Computed values

According to PET-OMat-S (machine-learned potential), a (010) slab of CrNiP (No. 62) (3.5 Å slab) (remark: not the ground state) has a surface energy per unit area of 1.92 J/m².
At the PBEsol level, In₂SiO (No. 43) (remark: doubtful: the average over energy may be far from the value at the Fermi level itself, and can even change the other way) shows a DOS within ~0.4 eV of E_F of 0.141 states/eV per atom.
At the PBEsol level, a (001) slab of Ni₂AlP (No. 14) (7.8 Å slab) shows a vacuum work function of 4.65 eV.
At the r2SCAN level, Pd4Ni (I4/mmm) shows a spin polarisation near the Fermi level of -59.22 % and a maximum atom-resolved spin moment of 1.065 μ_B.
At the r²SCAN+D3(BJ) level, a (11-20) slab of YAlCO (No. 186) (3.4 Å slab) shows a surface energy per unit area of 1.64 J/m².
According to PBEsol, a neutral vacant Ti site (site 1 of 4) in Ti₉NbZn₂ (No. 123) (24-atom cell, μ_i = μ_i(pure element)) has a defect formation enthalpy ΔH_f of 2.25 eV.
According to HSE06, the (11-20) surface of Ti2Si (P63/mmc) (8.8 Å film) has a calculated energy gap of 0.00 eV.
At the vdW-DF3-opt2 level, neutral C on the N site (next to 6 Ti) in ordered Hf₀.₅Ti₁.₅CN (No. 123) (32-atom cell, μ_i = μ_i(pure element)) (remark: doubtful: it includes the strain energy of another functional's geometry) shows a defect formation enthalpy ΔH_f of 1.80 eV.
At the MACE-MPA-0 (machine-learned potential) level, a substitutional Fe impurity at the Au site in A15 Ta₃Au (No. 223) (substitution level 1/8) shows an energy of substitution of 0.30 eV.
According to r2SCAN, a substitutional In impurity at the W site in a sheet of tungsten(IV) selenide (WSe₂) (substitution level 1/12) has a calculated maximum bandgap in the neighbourhood of the Fermi energy of 0.288 eV and a calculated gap between the highest occupied and lowest unoccupied levels of 0.288 eV.
According to rev-vdW-DF2, a freestanding sheet of ordered SnS₀.₅Se₁.₅ (No. 10) (layer count 1) has a calculated energy gap of 0.72 eV.
According to SevenNet-0+D3(BJ) (machine-learned potential), the (010) surface of Li2S (Pnma) (9.4 Å film) has a surface energy per unit area of 0.85 J/m².